First-principles data

Calculations on gaseous Co(C8H8)(C5H5) (C8H8 has SMILES C1=CC=CC=CC=C1) (from the crystal with space group P21/c, 4 formula units per primitive cell) with rev-vdW-DF2 yield a dipole moment of 0.85 D and a mean Co-C bond length of 2.048 Å.

Calculations on the isolated neutral H–W diatomic system (lowest electronic state found, positive if the W end is positive) with scalar-relativistic r2SCAN yield a dipole moment (0.3 Å apart) of 0.39 D, a dipole moment (0.35 Å apart) of 0.41 D, a dipole moment (0.4 Å apart) of 0.33 D, a dipole moment (0.45 Å apart) of 0.12 D, a dipole moment (0.5 Å apart) of -0.03 D and a dipole moment (0.6 Å apart) of 0.09 D.

Calculations on gaseous MoF5 with PBE0-D3(BJ) yield a dipole moment of 0.72 D, a HOMO energy of -8.03 eV, a calculated HOMO-LUMO gap of 3.21 eV, a zero-point energy of 29.0 kJ/mol, a standard entropy at 298 K of 363 J/(mol K) and a harmonic wavenumber of the strongest infrared band of 703 cm-1.

With ωB97M-V without VV10//ωB97X-D3(BJ), we obtain for gaseous TeBr4 (name: tellurium tetrabromide) a dipole moment of 0.07 D.

With PBE0-D3(BJ), we obtain for gaseous Zr(CF3)(NMe2)3 a dipole moment of 4.82 D, a HOMO energy of -6.44 eV, a calculated HOMO-LUMO gap of 5.99 eV, a zero-point energy of 675.4 kJ/mol, a standard entropy at 298 K of 610 J/(mol K) and a harmonic wavenumber of the strongest infrared band of 2981 cm-1.

With PBE0-D3(BJ), we obtain for gaseous TaF5(NH2Me) a dipole moment of 5.15 D, a HOMO energy of -10.06 eV, a calculated HOMO-LUMO gap of 8.50 eV, a zero-point energy of 208.4 kJ/mol, a standard entropy at 298 K of 437 J/(mol K) and a harmonic wavenumber of the strongest infrared band of 636 cm-1.

With ωB97M-V without VV10//ωB97X-D3(BJ), we obtain for gaseous ReOF5 (name: pentafluorooxorhenium) a dipole moment of 1.52 D.

Calculations on gaseous GeMe2 (name: dimethylgermanium) with ωB97M-V without VV10//ωB97X-D3(BJ) (remark: a structure keeps a stray imaginary mode) yield a dipole moment of 0.68 D.

With scalar-relativistic r2SCAN, we obtain for the isolated neutral Mg–Hf diatomic system (lowest electronic state found, positive if the Hf end is positive) a dipole moment (2 Å apart) of 1.02 D, a dipole moment (2.2 Å apart) of 0.82 D, a dipole moment (2.4 Å apart) of 0.16 D, a dipole moment (2.6 Å apart) of 0.06 D and a dipole moment (2.8 Å apart) of 0.00 D.

Calculations on gaseous SnCl3(OEt) (name: trichloro(ethoxo)tin) with ωB97M-V without VV10//ωB97X-D3(BJ) yield a dipole moment of 2.05 D.

With scalar-relativistic r2SCAN, we obtain for the isolated neutral Sn–Pt diatomic system (lowest electronic state found, positive if the Pt end is positive) a dipole moment (0.4 Å apart) of 1.64 D, a dipole moment (0.45 Å apart) of 0.40 D, a dipole moment (0.5 Å apart) of -1.03 D, a dipole moment (0.6 Å apart) of 0.84 D, a dipole moment (0.7 Å apart) of -2.03 D and a dipole moment (0.8 Å apart) of -1.93 D.

Calculations on gaseous MoCl4(NMe2) with PBE0-D3(BJ) yield a dipole moment of 4.95 D, a HOMO energy of -7.13 eV, a calculated HOMO-LUMO gap of 2.57 eV, a zero-point energy of 229.2 kJ/mol, a standard entropy at 298 K of 485 J/(mol K) and a harmonic wavenumber of the strongest infrared band of 389 cm-1.

With scalar-relativistic r2SCAN, we obtain for the isolated neutral N–Ru diatomic system (lowest electronic state found, positive if the Ru end is positive) a dipole moment (0.15 Å apart) of 0.67 D, a dipole moment (0.2 Å apart) of -1.78 D, a dipole moment (0.25 Å apart) of -1.54 D, a dipole moment (0.3 Å apart) of -1.42 D, a dipole moment (0.35 Å apart) of -1.34 D and a dipole moment (0.4 Å apart) of 1.52 D.

With ωB97M-V without VV10//ωB97X-D3(BJ), we obtain for gaseous SiMe3(OMe) (name: methoxytrimethylsilane) a dipole moment of 1.03 D.

Calculations on gaseous Ir(cod)(C5H6B) (C5H6B has SMILES B1C=CC=C[CH-]1) (from the crystal with space group P21/c, 4 formula units per primitive cell, hypothetical packing copied from the Rh analogue, an ordered model of a disordered crystal) with rev-vdW-DF2 yield a dipole moment of 2.84 D, a mean Ir-B bond length of 2.416 Å and a mean Ir-C bond length of 2.216 Å.

Calculations on the isolated neutral F–In diatomic system (lowest electronic state found, positive if the In end is positive) with scalar-relativistic r2SCAN yield a dipole moment (0.5 Å apart) of -1.25 D, a dipole moment (0.6 Å apart) of -1.13 D, a dipole moment (0.7 Å apart) of -1.49 D, a dipole moment (0.8 Å apart) of -1.73 D, a dipole moment (0.9 Å apart) of -1.74 D and a dipole moment (1 Å apart) of -3.77 D.

With ωB97M-V without VV10//ωB97X-D3(BJ), we obtain for gaseous CoH2 (name: cobalt dihydride) a dipole moment of 0.01 D.

Calculations on gaseous iPrOH (name: isopropanol) with ωB97M-V without VV10//ωB97X-D3(BJ) yield a dipole moment of 1.64 D and a mean static electronic polarizability of 6.78 Å³.

Calculations on the isolated neutral H–Ar diatomic system (lowest electronic state found, positive if the Ar end is positive) with scalar-relativistic r2SCAN yield a dipole moment (0.6 Å apart) of 2.89 D, a dipole moment (0.7 Å apart) of 2.77 D, a dipole moment (0.8 Å apart) of 2.55 D, a dipole moment (0.9 Å apart) of 1.87 D, a dipole moment (1 Å apart) of 1.95 D and a dipole moment (1.1 Å apart) of 2.07 D.

With scalar-relativistic r2SCAN, we obtain for the isolated neutral Xe–Ta diatomic system (lowest electronic state found, positive if the Ta end is positive) a dipole moment (0.4 Å apart) of 1.56 D, a dipole moment (0.45 Å apart) of 3.47 D, a dipole moment (0.5 Å apart) of 2.88 D, a dipole moment (0.6 Å apart) of -2.11 D, a dipole moment (0.7 Å apart) of -5.49 D and a dipole moment (0.8 Å apart) of -5.20 D.

Calculations on the isolated neutral Y–Hf diatomic system (lowest electronic state found, positive if the Hf end is positive) with scalar-relativistic r2SCAN yield a dipole moment (2.4 Å apart) of -0.30 D.

Calculations on gaseous Cu2(iPr-amd)2 (from the crystal with space group C2/c, 4 formula units per primitive cell) with rev-vdW-DF2 yield a dipole moment of 0.00 D, a mean Cu-N bond length of 1.878 Å and a mean bridged Cu-Cu distance of 2.413 Å.

With scalar-relativistic r2SCAN, we obtain for an isolated pair of neutral O and Sr atoms (lowest electronic state found, positive if the Sr end is positive) a dipole moment (1 Å apart) of 1.14 D, a dipole moment (1.1 Å apart) of 1.27 D, a dipole moment (1.2 Å apart) of 1.57 D, a dipole moment (1.3 Å apart) of 2.20 D, a dipole moment (1.4 Å apart) of 3.22 D and a dipole moment (1.5 Å apart) of 4.44 D.

With PBE0-D3(BJ), we obtain for gaseous Rh(iPr-amd)3 (iPr-amd: N,N'-diisopropylacetamidinato) a dipole moment of 0.06 D, a HOMO energy of -4.90 eV, a calculated HOMO-LUMO gap of 4.68 eV, a zero-point energy of 1933.4 kJ/mol, a standard entropy at 298 K of 945 J/(mol K) and a harmonic wavenumber of the strongest infrared band of 1604 cm-1.

With scalar-relativistic r2SCAN, we obtain for the isolated neutral Na–Y diatomic system (lowest electronic state found, positive if the Y end is positive) a dipole moment (0.5 Å apart) of 3.02 D, a dipole moment (0.6 Å apart) of 2.02 D, a dipole moment (0.7 Å apart) of 2.27 D, a dipole moment (0.8 Å apart) of 2.40 D, a dipole moment (0.9 Å apart) of 2.15 D and a dipole moment (1 Å apart) of 1.63 D.

Calculations on gaseous Ru(O2CH)3 (name: tris(formato)ruthenium) with ωB97M-V without VV10//ωB97X-D3(BJ) yield a dipole moment of 0.00 D.

With PBE0-D3(BJ), we obtain for gaseous Si(NMe2)3(Me-amd) (Me-amd: N,N'-dimethylacetamidinato) a dipole moment of 2.50 D, a HOMO energy of -6.08 eV, a calculated HOMO-LUMO gap of 5.76 eV, a zero-point energy of 1004.6 kJ/mol, a standard entropy at 298 K of 637 J/(mol K) and a harmonic wavenumber of the strongest infrared band of 1700 cm-1.

Calculations on gaseous ClF2 (name: chlorine difluoride) with ωB97M-V without VV10//ωB97X-D3(BJ) yield a dipole moment of 0.65 D.

Calculations on gaseous TeBr(NH2) (name: amidobromotellurium) with ωB97M-V without VV10//ωB97X-D3(BJ) yield a dipole moment of 1.67 D.

With PBE0-D3(BJ), we obtain for gaseous Al(CH3CH(CH2)CH3)2Cl a dipole moment of 1.91 D, a HOMO energy of -7.25 eV, a calculated HOMO-LUMO gap of 6.62 eV, a zero-point energy of 640.1 kJ/mol and a standard entropy at 298 K of 501 J/(mol K).

Calculations on gaseous P(SiMe3)3 with PBE0-D3(BJ) yield a dipole moment of 1.18 D, a HOMO energy of -6.25 eV, a calculated HOMO-LUMO gap of 5.93 eV, a zero-point energy of 886.6 kJ/mol, a standard entropy at 298 K of 658 J/(mol K) and a harmonic wavenumber of the strongest infrared band of 843 cm-1.

With PBE0-D3(BJ), we obtain for gaseous WCl5(PMe3) a dipole moment of 6.93 D, a HOMO energy of -6.39 eV, a calculated HOMO-LUMO gap of 2.41 eV, a zero-point energy of 319.7 kJ/mol, a standard entropy at 298 K of 557 J/(mol K) and a harmonic wavenumber of the strongest infrared band of 346 cm-1.